Calculated properties

Task: estimate the r2SCAN+rVV10 result for NbCoTe2 [P21/c].
Answer: energy of antiparallel relative to parallel spins with identical cell and atomic positions -9.9 meV per magnetic atom, change in ferromagnetic stabilization energy per 1% increase in volume 0.00 meV per magnetic atom, FM/AFM ratio of local magnetic moment magnitudes 0.92 and relative volume excess of the ferromagnetic state over the antiparallel spin state 0.00 %